First-principles data

Calculations on Cs₃Na₂SnAs₃ (cesium sodium tin arsenide) (No. 189) with r2SCAN+rVV10 yield a density of 3.98 g/cm³, an energy above competing phases of 98 meV/atom and a cohesive energy of 2.46 eV/atom.
With r2SCAN+rVV10, we obtain for AgTi2(PO4)3 (R-3c) a density of 3.52 g/cm³, an energy above competing phases of -23 meV/atom and a cohesive energy of 5.82 eV/atom.
With r2SCAN with independent particles and HSE06's gap, we obtain for gamma′-gallium(II) selenide (No. 166) (gap: HSE06, wavelength: 589, thickness: 500) an electronic permittivity by independent particles of 7.35. When GaSe (phase not stated) is measured, the electronic permittivity is 7.443 (high frequency).
Calculations on the Nb-Au compound Nb₃Au₂ (No. 139) with phonons alone in PBEsol, at 300 K yield a mean free path of electrons at 300 K of 5.6 nm.
With HSE06, we obtain for LaMg₃N₃ (lanthanum magnesium nitride) (No. 176) a volume of 16 Å³ per atom.
With DFT (HSE06), we obtain for CaMn2Sb2 (P-3m1) (start: HSE06) a band gap of the HSE06 run from which G0W0 starts of 0.97 eV.
With r²SCAN, we obtain for LuYB₄ (lutetium yttrium boride) (No. 191) a spin polarisation of the current, negative for the minority spin of 0.0 %, a lowest plasma frequency of any direction of 4.86 eV, a highest plasma frequency of any direction of 5.57 eV, a resistivity times mean free path of 11.9 10⁻¹⁶ Ω m², a resistivity times mean free path, along the best axis of 10.7 10⁻¹⁶ Ω m² and a resistivity times mean free path, along the worst axis of 15.2 10⁻¹⁶ Ω m².
Calculations on Na₄AlGe (sodium aluminum germanide) (No. 129) with PBEsol yield a density of 1.85 g/cm³ and a states at Fermi level of 0.34 per eV per atom.
Calculations on Re3Ga (P63/mmc) with PBE yield a magnetic moment of 0.0 μB per atom.
Calculations on β-Zn₂(SeO₃)Cl₂ with r2SCAN+D4 yield a static dielectric constant of 7.
Calculations on Cs2K2ZnP2 (R-3m) with Slack's formula on r2SCAN+rVV10's elastic constants yield a lattice thermal conductivity at 300 K by Slack's formula of 0.9 W/(m K).
Calculations on KNb₃S₆ (potassium niobium sulfide) (No. 11) with r²SCAN yield a volume of 24 Å³ per atom.
With r2SCAN+D4, from the optical spectrum, we obtain for ThGeTe (No. 139) a plasma energy of the free electrons of 3.35 eV.
Calculations on Dy₂Sc₂S₅ (dysprosium scandium sulfide) (No. 12) with r2SCAN, from the optical spectrum yield a plasma energy of the free electrons of 3.82 eV.
Calculations on KAlSiS₄ (No. 82) with r²SCAN yield a density of 2.12 g/cm³ and a cohesive energy of 4.16 eV/atom.
Calculations on the Sr-Au compound SrAu₂ (No. 74) with anisotropic Eliashberg theory in PBEsol yield a superconducting temperature by anisotropic Eliashberg theory of 0.0 K.
With r²SCAN, we obtain for Sc4RuCd5 (P4/m) a magnetic moment of 0.0 μB per atom.
Calculations on ZrAs (Fm-3m) with r2SCAN with the coupling to phonons yield a Sommerfeld coefficient γ in r2SCAN of 4.57 mJ/(mol K²).
With r²SCAN, we obtain for YbNiH₃ (ytterbium nickel hydride) (No. 221) a plasma energy in r2SCAN of 4.01 eV, a phonon-limited resistivity at 77 K by Ziman's formula in r2SCAN of 0.49 μΩ cm, a rise of the phonon-limited resistivity with temperature at 300 K in r2SCAN of 0.67 % per K, a Drude lifetime of the electrons at 300 K in r2SCAN of 56.6 fs, a ratio of the highest to the lowest resistivity by direction in r2SCAN of 1 and a phonon-limited resistivity at 300 K along the best direction in r2SCAN of 5.38 μΩ cm.
Calculations on MgZn(OH)4 (P2/m) with r2SCAN+rVV10 yield a calculated band gap of 3.8 eV.
With r²SCAN, we obtain for CoSCl₈ (No. 1) a density of 2.42 g/cm³, an energy above competing phases of 47 meV/atom and a cohesive energy of 2.25 eV/atom.
With LDA, we obtain for Ca3Rh4Ge4 (I-43m) a magnetic moment of 0.0 μB per atom.
Calculations on Th₂VN₃ (thorium vanadium nitride) (No. 71) with r2SCAN+rVV10 yield a magnetic moment of 0.0 μB per atom.
Calculations on Ni5InGe (P4/mmm) with r²SCAN yield a magnetic moment of 0.0 μB per atom.
Calculations on Cr₃GaN (chromium gallium nitride) (No. 115) with r²SCAN yield a density of 6.35 g/cm³, an energy above competing phases of 41 meV/atom, a cohesive energy of 3.97 eV/atom and a states at Fermi level of 0.48 per eV per atom.
Calculations on the Ra-Au compound RaAu₂ (No. 141) with PBEsol with the coupling to phonons yield a Sommerfeld coefficient γ of 3.40 mJ/(mol K²).
With r²SCAN, we obtain for antifluorite distrontium silicide a static dielectric constant of 16.
Calculations on 3C-BaOsO₃ with r²SCAN yield a volume of 13 Å³ per atom.
Calculations on the Ba-Pd-Sn-Bi compound BaPdSn₂Bi (No. 107) with r²SCAN yield a density of 7.99 g/cm³, a cohesive energy of 3.62 eV/atom and a states at Fermi level of 0.217 per eV per atom.
With r²SCAN, we obtain for Mg2NiGeO5 (Cm) a volume of 10 Å³ per atom.
With r2SCAN+D4, we obtain for H₃SI (No. 160) a formation energy of -0.1 eV per atom.
Calculations on ScSeCl (No. 59) with rev-vdW-DF2 yield a magnetic moment of 0.0 μB per atom.